First-principles data

elementary step HF_ad → F_ad + H_ad on the Ru(0001) surface in the presence of 3.9 coadsorbed CO per nm², 1.02 nm² cell by rev-vdW-DF2 (remark: this method missed its lab check on clean surfaces' barriers; any barrier to entering the layer is left out) => ETS − E(gas-phase reactant) 0.12 eV
reaction MoCp(CO)2(NO)* → MoCp(CO)2* + NO* on Mo(110) precovered with 11.4 H per nm², 1.75 nm² cell by r2SCAN+rVV10//rev-vdW-DF2 (remark: the same calculation in rev-vdW-DF2 missed its lab check on clean surfaces' barriers; only an estimate, as no saddle converged) => ETS − E(gas-phase reactant) -5.33 eV, difference in gas-referenced transition-state energy between the covered and clean surfaces (covered − clean) 0.93 eV
decomposition of Mo(CO)6* to Mo(CO)5* + CO* on the Si-terminated (10-11) facet of hexagonal-phase MoSi2 by RPBE//rev-vdW-DF2 => ETS − E(gas-phase reactant) 1.60 eV
the reaction O2* → 2 O* on Rh(111) precovered with 1.3 (Cp) per nm², 1.57 nm² cell by optB88-vdW//rev-vdW-DF2 (remark: the same calculation in rev-vdW-DF2 missed its lab check on clean surfaces' barriers; any barrier to entering the layer is left out) => ETS − E(gas-phase reactant) -1.83 eV
the reaction AlH2Cl* → AlHCl* + H* on Ir(111) by RPBE//rev-vdW-DF2 => ETS − E(gas-phase reactant) -3.30 eV